[r2SCAN+rVV10] ZrO2:(La,H) in the polar Pca2₁ phase, 6.25% cation-site La and 3.12% anion-site H, cell relaxed to zero stress, single Zr30La2O62H2 SQS, lowest-energy polarization inversion path found with no imposed uniformity, 32 f.u.: V/N_cation at the transition state = 34.17 Å³, theoretical band gap (at the transition state) = 4.22 eV
[r2SCAN+rVV10] polar orthorhombic Hf0.5Zr0.5O2 (Pca2₁) with N on 3.12% of anion sites, charge-compensated by vacancies on 1.56% of O sites, in-plane cell vectors of the polar phase's (111) plane scaled by -2% biaxial strain, own orientation of lowest energy, one special quasi-random Hf16Zr16O61N2 cell: volume per cation site = 32.94 Å³, in-plane film stress, averaged over the two in-plane directions (tensile > 0) = -7.6 GPa
[r2SCAN+rVV10] antipolar orthorhombic (Pbca) HfO2 with Sn on 6.25% of the cation sites, clamped to the polar phase's (001) plane at +2% biaxial strain, in its own lowest orientation, one quasi-random Hf30Sn2O64 cell: volume per cation site = 33.56 Å³, in-plane film stress, averaged over the two in-plane directions (tensile > 0) = 8.1 GPa
[r2SCAN+rVV10] wurtzite-structure AlN containing 8.33 at.% calcium and 8.33 at.% titanium relative to total cations, Al40Ca4Ti4N48 SQS (one configuration), (0001) film strained biaxially by -2%, homogeneous +P to -P or reverse switching through the layered hexagonal structure: V/N_cation at the transition state = 19.31 Å³, ratio of lattice constants c/a at the transition state = 1.474, theoretical band gap (at the transition state) = 1.41 eV
[r2SCAN+rVV10] polar orthorhombic (Pca21) HfO2 with Sr on 6.25% of the cation sites and Nb on 12.5% of the cation sites, stress-free, one quasi-random Hf26Nb4Sr2O64 cell, uniform polarization reversal with the polar and spacer layers swapping roles: V/N_cation at the transition state = 35.54 Å³, theoretical band gap (at the transition state) = 3.61 eV
[r2SCAN+rVV10] GaN (wurtzite), In content 8.33% of cation sites, Ga44In4N48 SQS (one configuration), (0001) film strained biaxially by -1%, homogeneous +P to -P or reverse switching through the layered hexagonal structure: V/N_cation at the transition state = 22.98 Å³, ratio of lattice constants c/a at the transition state = 1.659, theoretical band gap (at the transition state) = 2.34 eV
[r2SCAN+rVV10] HfO2 (polar orthorhombic, No. 29) doped with La and Ta on 6.25% and 6.25% of the cation sites respectively, biaxially strained (0%) (001) film, single Hf28La2Ta2O64 SQS, coherent polarization reversal by exchange of the polar and nonpolar spacer layers: V/N_cation at the transition state = 33.76 Å³, theoretical band gap (at the transition state) = 4.37 eV
[r2SCAN+rVV10] antipolar orthorhombic (Pbca) HfO2 with Ba on 3.12% of the cation sites and W on 3.12% of the cation sites, stress-free, one quasi-random Hf30BaWO64 cell: volume per cation site = 33.26 Å³
[r2SCAN+rVV10] wurtzite-structure AlN containing 8.33 at.% zinc and 8.33 at.% hafnium relative to total cations, Al40Zn4Hf4N48 SQS (one configuration), (0001) film strained biaxially by -3%, homogeneous +P to -P or reverse switching through the layered hexagonal structure: V/N_cation at the transition state = 19.40 Å³, ratio of lattice constants c/a at the transition state = 1.553, theoretical band gap (at the transition state) = 2.66 eV
[r2SCAN+rVV10] zinc blende BeO with Zn on 4.17% of the cation sites, stress-free, one quasi-random Be46Zn2O48 cell: volume per cation site = 13.98 Å³
[r2SCAN+rVV10] ZrO2 (polar orthorhombic, No. 29) doped with La and Ta on 6.25% and 6.25% of the cation sites respectively, (001) layer under equibiaxial strain of -2%, one Zr28La2Ta2O64 special quasi-random cell, domain-wall-free polarization reversal through the tetragonal phase: V/N_cation at the transition state = 33.60 Å³, theoretical band gap (at the transition state) = 4.23 eV
[r2SCAN+rVV10] wurtzite AlN with Li on 8.33% of the cation sites and Ta on 8.33% of the cation sites, stress-free, one quasi-random Al40Li4Ta4N48 cell, uniform polarization reversal through the layered hexagonal structure: V/N_cation at the transition state = 20.31 Å³, ratio of lattice constants c/a at the transition state = 1.303, theoretical band gap (at the transition state) = 1.20 eV
[r2SCAN+rVV10] (La, Gd)-codoped Hf0.5Zr0.5O2 in the antipolar Pbca structure (6.25% and 6.25% cation substitution, respectively, with compensating vacancies at 3.12% of O sites), σ = 0, single SQS configuration, Hf14Zr14La2Gd2O62: volume per cation site = 34.57 Å³
[r2SCAN+rVV10] beryllium and tin co-doped GaN, hexagonal BN-like polymorph with planarity enforced, 8.33% and 8.33% of cation sites respectively, σ = 0, single SQS configuration, Ga40Be4Sn4N48: volume per cation site = 22.43 Å³, c/a lattice parameter ratio = 1.462
[r2SCAN+rVV10] magnesium and silicon co-doped AlN, hexagonal BN-like polymorph with planarity enforced, 8.33% and 8.33% of cation sites respectively, epitaxially strained to the (0001) plane of the wurtzite phase at +1% biaxial strain, single Al40Mg4Si4N48 SQS: volume per cation site = 18.57 Å³, c/a lattice parameter ratio = 1.385, in-plane film stress, averaged over the two in-plane directions (tensile > 0) = -26.4 GPa
[r2SCAN+rVV10] antipolar orthorhombic Pbca ZrO2 with an uncompensated oxygen-vacancy concentration of 1.56% of O sites, Zr32O63 cell, energetically most favorable orientation of this phase when held to the polar phase's (111) plane at 0% equibiaxial strain: volume per cation site = 33.68 Å³, in-plane film stress, averaged over the two in-plane directions (tensile > 0) = 0.9 GPa
[r2SCAN+rVV10] polar orthorhombic (Pca21) Hf0.5Zr0.5O2 with Sr on 3.12% of the cation sites and compensating vacancies on 1.56% of the O sites, (111) film at 0% biaxial strain, one quasi-random Zr16Hf15SrO63 cell, uniform polarization reversal through the tetragonal structure: V/N_cation at the transition state = 33.72 Å³, theoretical band gap (at the transition state) = 4.30 eV
[r2SCAN+rVV10] zinc blende Al0.67Sc0.33N with C on 4.17% of the anion sites and O on 4.17% of the anion sites, σ = 0, single SQS configuration, Al32Sc16C2N44O2: volume per cation site = 23.36 Å³
[r2SCAN+rVV10] rocksalt-structured AlN with 25% of its cation sites taken by Ca and 25% by Sn, σ = 0, single SQS configuration, Al24Ca12Sn12N48: volume per cation site = 21.91 Å³
[r2SCAN+rVV10] HfO2:Ti (Pca2₁, Ti on 12.5% of cation sites), in-plane cell vectors of the polar phase's (111) plane scaled by 0% biaxial strain, own orientation of lowest energy, one special quasi-random Hf28Ti4O64 cell: volume per cation site = 32.52 Å³, in-plane film stress, averaged over the two in-plane directions (tensile > 0) = -0.2 GPa
[r2SCAN+rVV10] rocksalt-structured GaN with 25% of its cation sites taken by Zn and 8.33% by W, σ = 0, single SQS configuration, Ga32Zn12W4N48: volume per cation site = 19.41 Å³
[r2SCAN+rVV10] polar orthorhombic (Pca21) HfO2 with Ti on 6.25% of the cation sites, (001) film at +2% biaxial strain, one quasi-random Hf30Ti2O64 cell, lowest unconstrained path found for polarization reversal in 32 formula units: V/N_cation at the transition state = 33.96 Å³, theoretical band gap (at the transition state) = 3.49 eV
[r2SCAN+rVV10] polar orthorhombic HfO2 (space group 29) with cation-site Y at 6.25% and compensating O vacancies on 1.56% of the O sublattice, (111) layer under equibiaxial strain of +1%, one Hf30Y2O63 special quasi-random cell, domain-wall-free polarization reversal through the tetragonal phase (remark: the tetragonal structure is distorted): V/N_cation at the transition state = 33.69 Å³, theoretical band gap (at the transition state) = 4.35 eV
[r2SCAN+rVV10] polar orthorhombic (Pca21) ZrO2 with Ce on 12.5% of the cation sites, clamped to the polar phase's (001) plane at 0% biaxial strain, in its own lowest orientation, one quasi-random Zr28Ce4O64 cell: volume per cation site = 34.87 Å³, in-plane film stress, averaged over the two in-plane directions (tensile > 0) = 0.0 GPa
[r2SCAN+rVV10] polar orthorhombic (Pca21) HfO2 with Y on 6.25% of the cation sites and Ta on 6.25% of the cation sites, (001) film at +2% biaxial strain, one quasi-random Hf28Y2Ta2O64 cell, lowest unconstrained path found for polarization reversal in 32 formula units: V/N_cation at the transition state = 34.53 Å³, theoretical band gap (at the transition state) = 4.34 eV
[r2SCAN+rVV10] beryllium and hafnium co-doped GaN, hexagonal BN-like polymorph with planarity enforced, 25% and 25% of cation sites respectively, σ = 0, single SQS configuration, Ga24Be12Hf12N48: volume per cation site = 22.30 Å³, c/a lattice parameter ratio = 1.417
[r2SCAN+rVV10] wurtzite-structure Al0.75Sc0.25N containing 4.17 at.% magnesium and 4.17 at.% hafnium relative to total cations, cell relaxed to zero stress, single Al32Sc12Hf2Mg2N48 SQS, lowest-energy polarization inversion path found with no imposed uniformity, 48 f.u.: V/N_cation at the transition state = 23.22 Å³, ratio of lattice constants c/a at the transition state = 1.525, theoretical band gap (at the transition state) = 3.26 eV
[r2SCAN+rVV10] Hf0.5Zr0.5O2 (polar orthorhombic, No. 29) doped with Al and W on 6.25% and 3.12% of the cation sites respectively, zero external stress, one special quasi-random Zr15Hf14Al2WO64 cell, domain-wall-free switching with interchange of the spacer and polar layers (remark: another path to the same state is lower): V/N_cation at the transition state = 35.11 Å³, theoretical band gap (at the transition state) = 3.23 eV
[r2SCAN+rVV10] layered hexagonal (held flat) Al0.75Sc0.25N with Hf on 4.17% of the cation sites and C on 4.17% of the anion sites, stress-free, one quasi-random Al34Sc12Hf2C2N46 cell: volume per cation site = 21.71 Å³, c/a lattice parameter ratio = 1.263
[r2SCAN+rVV10] polar orthorhombic Hf0.5Zr0.5O2 (space group 29) with cation-site Sc at 12.5% and compensating O vacancies on 3.12% of the O sublattice, in-plane cell vectors of the polar phase's (001) plane scaled by -2% biaxial strain, own orientation of lowest energy, one special quasi-random Hf14Zr14Sc4O62 cell: volume per cation site = 33.19 Å³, in-plane film stress, averaged over the two in-plane directions (tensile > 0) = -2.8 GPa
[r2SCAN+rVV10] magnesium and tin co-doped AlN, hexagonal BN-like polymorph with planarity enforced, 8.33% and 8.33% of cation sites respectively, σ = 0, single SQS configuration, Al40Mg4Sn4N48: volume per cation site = 20.49 Å³, c/a lattice parameter ratio = 1.271
[r2SCAN+rVV10] Hf0.5Zr0.5O2 (polar orthorhombic, No. 29) doped with Sc and P on 6.25% and 6.25% of the cation sites respectively, σ = 0, single SQS configuration, Hf14Zr14Sc2P2O64: volume per cation site = 33.34 Å³, mean polar displacement of the anions from their fluorite sites = 0.245 angstrom